{"compound": "1T-RhTe2", "space_group": "No. 164", "system": "+2.4% biaxial strain parallel to (0001)", "method": "r²SCAN+rVV10", "electronic DOS in a window of about ±0.2 eV centered on the Fermi energy [states/eV per atom]": 0.538, "⟨vF⟩ [10⁵ m/s]": 6.280, "elastic strain energy [meV/atom]": 10.79, "avg. in-plane stress (+ = tension) [GPa]": 2.823}
{"compound": "A15 AuTa3", "system": "+1.5% biaxial strain in (001), no Poisson relaxation", "method": "GGA-PBEsol", "nearest-neighbor distance averaged over all atoms [Å]": 2.683, "d_min(Au–first shell) [Å]": 2.904, "distance from gold to the furthest atom in its first coordination sphere [Å]": 2.935}